{"compound": "BeAg2SiTe4", "space_group": "#82", "method": "a search for surface states (r2SCAN)", "remark": "a learned potential puts a cut that couldn't be used 0.06 J/m² lower", "calculated part of the gap that surface states fill [eV]": 0.72, "calculated reach of filled surface states into the gap [eV]": 0.14, "calculated reach of empty surface states into the gap [eV]": 0.58}